Calculations on MoOBr$_{4}$(a) → MoBr$_{4}$(a) + O(a) on the Mo(321) facet with rev-vdW-DF2 (remark: this method missed its lab check; only an estimate, as no saddle converged; further bonds break past the saddle) yield an E$_{TS}$ − E$_{IS}$, with the adsorbed reactant as initial state of 0.26 eV and an apparent activation barrier, referenced to the gas-phase reactant of -6.33 eV.

Calculations on the decomposition of CH$_{3}$NCH$_{2}$* into CH$_{3}$NCH* and H* over Si/Ti-terminated TiSi$_{2}$(131) in the C54 phase (lattice constants ordered a < b < c) with r2SCAN+rVV10//rev-vdW-DF2 (remark: the same calculation in rev-vdW-DF2 missed its lab check) yield an E$_{TS}$ − E$_{IS}$, with the adsorbed reactant as initial state of 0.67 eV and an apparent activation barrier, referenced to the gas-phase reactant of -1.72 eV.

Calculations on the reaction Ti(NH3)F2* → TiF2* + NH3* on N/Ti-terminated TiN(100) with optB88-vdW//rev-vdW-DF2 (remark: the same calculation in rev-vdW-DF2 missed its lab check) yield an E$_{TS}$ − E$_{IS}$, with the adsorbed reactant as initial state of 0.56 eV.

With optB88-vdW//rev-vdW-DF2, we obtain for the reaction CH3N* → CH2N* + H* on Rh(111) (remark: the same calculation in rev-vdW-DF2 missed its lab check) an E$_{TS}$ − E$_{IS}$, with the adsorbed reactant as initial state of 1.00 eV.

Calculations on *CH$_{2}$C → *CH$_{2}$ + *C on δ-Ni$_{2}$Si(100) (Ni-terminated, cell axes b < a < c) with rev-vdW-DF2 (remark: this method missed its lab check) yield an E$_{TS}$ − E$_{IS}$, with the adsorbed reactant as initial state of 1.62 eV.

Calculations on the reaction H2O* → OH* + H* on Ru(0001) precovered with 1.3 PhEt per nm² (1.59 nm² cell, PhEt: ethylbenzene) with rev-vdW-DF2 (remark: this method missed its lab check on clean surfaces' barriers) yield an E$_{TS}$ − E$_{IS}$, with the adsorbed reactant as initial state of 0.58 eV and a transition-state energy relative to the separately adsorbed products of 1.07 eV.

With optB88-vdW//rev-vdW-DF2, we obtain for the reaction Hhfac* → hfac* + H* on Cu(111) (Hhfac: hexafluoroacetylacetone (enol), hfac: hexafluoroacetylacetonate) (remark: the same calculation in rev-vdW-DF2 missed its lab check) an E$_{TS}$ − E$_{IS}$, with the adsorbed reactant as initial state of 0.81 eV and an apparent activation barrier, referenced to the gas-phase reactant of 0.15 eV.

With rev-vdW-DF2, we obtain for the decomposition of chemisorbed or physisorbed CH$_{3}$I to surface-bound CH$_{3}$ and I on Al/Sc-terminated Al$_{3}$Sc(111) (remark: this method missed its lab check) an E$_{TS}$ − E$_{IS}$, with the adsorbed reactant as initial state of 0.65 eV and an apparent activation barrier, referenced to the gas-phase reactant of -0.13 eV.

With RPBE//rev-vdW-DF2, we obtain for the reaction Mo((CH3)3CN)(N(CH3)2)2* → Mo((CH3)3CN)(N(CH3)2)* + N(CH3)2* on Si-terminated tetragonal MoSi2(112) (remark: the barrier may be too low, as DFT didn't follow the whole path) an E$_{TS}$ − E$_{IS}$, with the adsorbed reactant as initial state of 0.12 eV.

Calculations on the reaction MoO2(NH2)Br2* → MoO2(NH2)Br* + Br* on Mo/N-terminated β-Mo2N(001) with optB88-vdW//rev-vdW-DF2 (remark: the same calculation in rev-vdW-DF2 missed its lab check) yield an E$_{TS}$ − E$_{IS}$, with the adsorbed reactant as initial state of 0.07 eV.

With optB88-vdW//rev-vdW-DF2, we obtain for the conversion of AlH(N(CH$_{3}$)$_{3}$) adsorbed on Ir(111) into surface-bound Al(N(CH$_{3}$)$_{3}$) and one hydrogen adatom (remark: the same calculation in rev-vdW-DF2 missed its lab check; a bond is so stretched that an adsorbate may be little more than its pieces) an E$_{TS}$ − E$_{IS}$, with the adsorbed reactant as initial state of 0.16 eV.

With rev-vdW-DF2, we obtain for loss of one Cl atom from adsorbed SiClI to the surface, forming SiI* and Cl*, on Si-terminated WSi$_{2}$(112) in the tetragonal phase (remark: this method missed its lab check) an E$_{TS}$ − E$_{IS}$, with the adsorbed reactant as initial state of 0.29 eV.

Calculations on the decomposition of chemisorbed or physisorbed CH$_{3}$CH$_{2}$CH$_{3}$ to surface-bound CH$_{3}$CH$_{2}$CH$_{2}$ and H on Al/Co-terminated CoAl(110) with optB88-vdW//rev-vdW-DF2 (remark: the same calculation in rev-vdW-DF2 missed its lab check) yield an E$_{TS}$ − E$_{IS}$, with the adsorbed reactant as initial state of 0.72 eV and an apparent activation barrier, referenced to the gas-phase reactant of 0.31 eV.

Calculations on SiH_ads → H_ads + Si_ads on the (110) surface of tungsten with rev-vdW-DF2 (remark: this method missed its lab check; the saddle is mainly another motion than the bond's breaking) yield an E$_{TS}$ − E$_{IS}$, with the adsorbed reactant as initial state of 0.31 eV.

With r2SCAN+rVV10//rev-vdW-DF2, we obtain for splitting of chemisorbed CH$_{3}$N into adsorbed CH$_{2}$N and a hydrogen adatom on Si-terminated NiSi$_{2}$(111) (remark: the same calculation in rev-vdW-DF2 missed its lab check) an E$_{TS}$ − E$_{IS}$, with the adsorbed reactant as initial state of 0.43 eV.

Calculations on the reaction CH2NH* → CH2N* + H* on Al/Ir-terminated IrAl(110) with r2SCAN+rVV10//rev-vdW-DF2 (remark: the same calculation in rev-vdW-DF2 missed its lab check) yield an E$_{TS}$ − E$_{IS}$, with the adsorbed reactant as initial state of 1.16 eV and an apparent activation barrier, referenced to the gas-phase reactant of -0.71 eV.

Calculations on CH$_{3}$C(N)NH$_{2}$(a) → CH$_{3}$C(N)NH(a) + H(a) on the Co(0001) facet with rev-vdW-DF2 (remark: this method missed its lab check) yield an E$_{TS}$ − E$_{IS}$, with the adsorbed reactant as initial state of 1.01 eV.

Calculations on the splitting of surface-bound AlH(CH$_{3}$CH(CH$_{3}$)O) into surface-bound AlH and CH$_{3}$CH(CH$_{3}$)O fragments on the Al-terminated (110) face of Al$_{3}$Ti with optB88-vdW//rev-vdW-DF2 (remark: the same calculation in rev-vdW-DF2 missed its lab check; the saddle has no imaginary mode on a rigid slab) yield an E$_{TS}$ − E$_{IS}$, with the adsorbed reactant as initial state of 0.54 eV.

Calculations on splitting of chemisorbed CH$_{3}$CHCHC into adsorbed CH$_{2}$CHCHC and a hydrogen adatom on Si-terminated CoSi$_{2}$(111) with r2SCAN+rVV10//rev-vdW-DF2 (remark: the same calculation in rev-vdW-DF2 missed its lab check) yield an E$_{TS}$ − E$_{IS}$, with the adsorbed reactant as initial state of 1.27 eV.

With RPBE//rev-vdW-DF2, we obtain for Ta(NH$_{2}$)I$_{4}$* → Ta(HI)(NH)I$_{3}$* on the N-terminated ε-TaN(10-11) surface (remark: the barrier may be far too high, as the path may not begin at the reactant's lowest pose; only an estimate, as no saddle converged; a reactant or product has no intact minimum) an E$_{TS}$ − E$_{IS}$, with the adsorbed reactant as initial state of 3.22 eV.

Calculations on the surface reaction Al(C$_{2}$H$_{5}$)$_{2}$I_ads → Al(C$_{2}$H$_{5}$)I_ads + C$_{2}$H$_{5}$_ads at the Al-terminated (001) surface of θ-CuAl$_{2}$ with r2SCAN+rVV10//rev-vdW-DF2 (remark: the same calculation in rev-vdW-DF2 missed its lab check) yield an E$_{TS}$ − E$_{IS}$, with the adsorbed reactant as initial state of 0.25 eV and an apparent activation barrier, referenced to the gas-phase reactant of -1.40 eV.